DFT results

When Lu₅N₄ [R-3m] is calculated with r2SCAN+D3(BJ), the N(E) within ~0.2 eV of E_F is 0.319 states/eV per atom.
We ran r²SCAN on HfAgNiCu [Pmmm] (on the lattice of HfRhNiCu) and found that its N(E) within ~0.2 eV of E_F is 1.050 states/eV per atom, its mean Fermi velocity ⟨v_F⟩ is 2.877 10⁵ m/s and its largest single-site spin moment (m_max) is 0.000 μB.
We ran HSEsol on V5W3 [Cmmm] (on the lattice of Ta5W3) and found that its N(E) within ~0.2 eV of E_F is 1.175 states/eV per atom.
We ran r2SCAN+rVV10+SOC on SrAuZn₂Sn [Imm2] and found that its N(E) within ~0.2 eV of E_F is 0.406 states/eV per atom.
When Nb₃VC₂Si₂ [Pm] is calculated with HSE, the N(E) within ~0.2 eV of E_F is 0.373 states/eV per atom.
When ScCo₃B₂ [P6/mmm] (+2% uniaxial strain along [11-20]) is calculated with WC, the N(E) within ~0.2 eV of E_F is 0.521 states/eV per atom.
We ran LDA on ScCuIn [P63/mmc] and found that its N(E) within ~0.2 eV of E_F is 0.716 states/eV per atom.
When Zn₃CoN [P4/mmm] (+1% uniaxial strain along [001]) is calculated with LAK, the N(E) within ~0.2 eV of E_F is 0.301 states/eV per atom, the spin polarization near E_F is -19.50 % and the largest single-site spin moment (m_max) is 1.186 μB.
When AgTlSe₂ [R-3m] (-1.2% biaxial strain in the (11-20) plane) is calculated with GGA-PBEsol, the N(E) within ~0.2 eV of E_F is 0.621 states/eV per atom, the mean Fermi velocity ⟨v_F⟩ is 5.637 10⁵ m/s, the elastic strain energy is 1.916 meV/atom and the mean biaxial stress (tension positive) is -1.179 GPa.
When HgSn₂Se₂Te [P3m1] is calculated with BEEF-vdW, the N(E) within ~0.2 eV of E_F is 0.303 states/eV per atom.
When Ca₂BiSb₂ [Immm] (-1.2% biaxial strain in the (100) plane) is calculated with SCAN, the N(E) within ~0.2 eV of E_F is 0.382 states/eV per atom.
When TiB3N4 [Pm] is calculated with GFN1-xTB (tight binding), the N(E) within ~0.2 eV of E_F is 0.475 states/eV per atom, the G_Hill is 140.8 GPa, the modulus of elasticity (Hill average) is 352.9 GPa, the ν (Hill average) is 0.253, the longitudinal sound velocity v_l (polycrystalline) is 10.41 km s⁻¹ and the transverse acoustic velocity v_T in polycrystalline form is 5.989 km s⁻¹.
We ran MS2 on ZrPdGe [P6₃mc] and found that its N(E) within ~0.2 eV of E_F is 0.286 states/eV per atom.
When Nb₂ZnCl₆ [C2/m] is calculated with r2SCAN+D3(BJ), the N(E) within ~0.2 eV of E_F is 0.290 states/eV per atom.
We ran HSE on HfB (hafnium monoboride) [Cmcm] and found that its N(E) within ~0.2 eV of E_F is 0.308 states/eV per atom and its mean Fermi velocity ⟨v_F⟩ is 6.908 10⁵ m/s.
When Hf3S2Se3Te [P3m1] (-0.8% biaxial strain in the (0001) plane) is calculated with LDA, the N(E) within ~0.2 eV of E_F is 0.181 states/eV per atom, the elastic strain energy is 1.183 meV/atom and the mean biaxial stress (tension positive) is -1.159 GPa.
When CaNb₂Ru₃ [P4/mmm] is calculated with LDA, the N(E) within ~0.2 eV of E_F is 0.482 states/eV per atom.
When SrLaRh2N2 [P-4m2] is calculated with LDA, the N(E) within ~0.2 eV of E_F is 0.354 states/eV per atom.
We ran r2SCAN+D3(BJ)-ATM on A7 antimony (remark: doubtful: the k-mesh, or the interpolation on it, may be too coarse) and found that its N(E) within ~0.2 eV of E_F is 0.052 states/eV per atom.
We ran rVV10 on 1T-vanadium ditelluride [P-3m1] (-4.5% biaxial strain in the (0001) plane) and found that its N(E) within ~0.2 eV of E_F is 0.643 states/eV per atom, its mean Fermi velocity ⟨v_F⟩ is 2.953 10⁵ m/s, its spin polarization near E_F is 3.02 %, its largest single-site spin moment (m_max) is 0.901 μB, its elastic strain energy is 16.32 meV/atom and its mean biaxial stress (tension positive) is -2.466 GPa.
When HgLaScCd [F-43m] is calculated with HSE, the N(E) within ~0.2 eV of E_F is 0.784 states/eV per atom, the mean Fermi velocity ⟨v_F⟩ is 3.961 10⁵ m/s, the G_Hill is 25.72 GPa, the modulus of elasticity (Hill average) is 67.73 GPa, the elastic tensor component C11 is 85.88 GPa and the elastic tensor component C12 is 49.41 GPa.
We ran GGA-PBEsol on V3TiC4 [Cmmm] and found that its N(E) within ~0.2 eV of E_F is 0.501 states/eV per atom, its G_Hill is 221.7 GPa, its modulus of elasticity (Hill average) is 538.1 GPa, its ν (Hill average) is 0.214, its longitudinal sound velocity v_l (polycrystalline) is 10.29 km s⁻¹ and its transverse acoustic velocity v_T in polycrystalline form is 6.211 km s⁻¹.
When TiPtCuAl [F-43m] is calculated with LDA, the N(E) within ~0.2 eV of E_F is 0.391 states/eV per atom and the mean Fermi velocity ⟨v_F⟩ is 2.608 10⁵ m/s.
When ZnZrNi2 [P4/mmm] is calculated with GGA-PBEsol, the N(E) within ~0.2 eV of E_F is 0.741 states/eV per atom, the mean Fermi velocity ⟨v_F⟩ is 3.437 10⁵ m/s, the G_Hill is 29.69 GPa, the modulus of elasticity (Hill average) is 83.59 GPa, the elastic tensor component C11 is 152.6 GPa and the elastic tensor component C12 is 141.0 GPa.
We ran HSE on TaZrN₂ [Pmc2₁] and found that its N(E) within ~0.2 eV of E_F is 0.201 states/eV per atom.
When YTaGa [P4/nmm] is calculated with WC, the N(E) within ~0.2 eV of E_F is 0.695 states/eV per atom.
When Mg₂LuAg [F-43m] (on the lattice of Mg2LaAg) is calculated with GGA-PBEsol, the N(E) within ~0.2 eV of E_F is 0.689 states/eV per atom and the mean Fermi velocity ⟨v_F⟩ is 5.272 10⁵ m/s.
We ran LDA on Au₅Si [P-62m] and found that its N(E) within ~0.2 eV of E_F is 0.343 states/eV per atom.
We ran TASK on Ti₂CuPd₅ [I4/mmm] (-3.6% biaxial strain in the (001) plane) and found that its N(E) within ~0.2 eV of E_F is 0.650 states/eV per atom, its spin polarization near E_F is 90.24 % and its largest single-site spin moment (m_max) is 0.625 μB.
When ZrPdCuSn [F-43m] is calculated with r2SCAN+SOC, the N(E) within ~0.2 eV of E_F is 0.338 states/eV per atom and the mean Fermi velocity ⟨v_F⟩ is 6.756 10⁵ m/s.
We ran r2SCAN+rVV10 on alpha-TiPt (+2.25% shear strain between [100] and [010]) and found that its N(E) within ~0.2 eV of E_F is 0.855 states/eV per atom, its mean Fermi velocity ⟨v_F⟩ is 3.721 10⁵ m/s, its elastic strain energy is 1.787 meV/atom and its tangential stress is 1.651 GPa.
We ran HSE on Hf₂O [P-3m1] (on the lattice of Ti2O) and found that its N(E) within ~0.2 eV of E_F is 0.159 states/eV per atom and its mean Fermi velocity ⟨v_F⟩ is 8.517 10⁵ m/s.